Computed values

compound, symmetry, case, theory, remark, result
Mn3Ni2, "P4/mmm, #123", -, HSE06 hybrid DFT, -, calculated VBM–CBM gap 0.00 eV
YGe, C2/c, "neutral Ge-on-Y antisite, 32-atom cell, Ge-rich", r2SCAN+SOC, doubtful: it includes the strain energy of another functional's geometry, defect formation energy 1.20 eV
Ta2Nb3CN4, P-6m2, "Mo substituting for Nb (site 2 of 2), 1 in 12", DFT-LDA, doubtful: it includes the strain energy of another functional's geometry, ΔE_sub 1.14 eV
Zr2Ir2NiCuAl2, "P-4m2, #115", "neutral Ni antisite on the Al site, 32-atom cell, from the pure elements", HSE06 hybrid DFT, doubtful: it includes the strain energy of another functional's geometry, defect formation energy 2.06 eV
CdNiC2O6, "R-3, #148", -, DFT (PBEsol), -, highest spin moment of any atom 1.595 μB
Bi3AsS6, "Cmc2_1, #36", -, DFT (PBEsol), -, average ε_∞ 15.22; directionally averaged long-wavelength refractive index 3.901
MgTaRuCo, "F-43m, #216", -, HISS, -, electronic DOS in a window of about ±0.4 eV centered on the Fermi energy 0.054 states/eV per atom
Ta4Cu3, "P6/mmm, #191", "neutral Cu vacancy, 28-atom cell, Cu-rich", DFT (PBEsol), -, defect formation energy 2.28 eV
ilmenite-type magnesium metagermanate, -, "Er on the Mg site, 1 in 8", r2SCAN meta-GGA, -, calculated HOMO-LUMO gap 0.000 eV
KTlO2(11-20), "R-3m, #166", 8.6 Å film, HISS, -, valence band maximum below the vacuum level 5.77 eV
TiMnSb(001), "Pnma, #62", 11.7 Å film, DFT (PBEsol), -, work function φ 4.33 eV
K3TiCl6, "R-3, #148", -, r2SCAN meta-GGA, -, enthalpy of formation -2.14 eV atom⁻¹
Mg3Zn2, "Immm, #71", -, HSE03, -, calculated VBM–CBM gap 0.00 eV
Sr2AgGa3Al4, "P-4m2, #115", "Cd on the Ag site, 1 in 4", HSE06 hybrid DFT, -, electronic DOS in a window of about ±0.4 eV centered on the Fermi energy 0.207 states/eV per atom
GaAl2P2Sb, I-4m2, -, DFT (PBEsol), doubtful, directionally averaged hole effective mass (harmonic mean) 0.225 m_e
NbCo4Cu, "F-43m, #216", "Zn on the Co site, 1 in 16", r2SCAN meta-GGA, -, "lattice parameter a 6.652 Å; doped-site bond distance d_avg, averaged over the 6 nearest neighbours 2.388 Å; ΔV/V (per-atom volumes) 0.984 %"